At the rSCAN level, Zr$_{4}$Co$_{4}$BiSb$_{3}$ (P$\bar{4}$3m, cubic) (remark: doubtful: it includes the strain energy of another functional's geometry) shows a mixing energy relative to ZrCoBi and ZrCoSb in the F$\bar{4}$3m structure of 2.587 meV per atom.